First-principles data

Sn3Si4Ge7 [R3m]; MS1; electronic density of states near the Fermi level (within about 0.4 eV): 0.048 states/eV per atom
Mg5SeS2Te2 [Imm2]; revTPSS (remark: doubtful: it includes the strain energy of another functional's geometry); ΔE_mix vs. Imm2 Mg5Se3Te2 and Imm2 Mg5S3Te2: 1.202 meV per atom
Cu2InScO4 [C2/m], cell parameters taken from Cu2InAlO4; GW (G0W0@HSE06); computed Eg (direct): 3.522 eV
TaPdNi2Ge2 [P4mm]; DFT-PBEsol (remark: without LO-TO splitting); top zone-centre optical mode: 286 cm⁻¹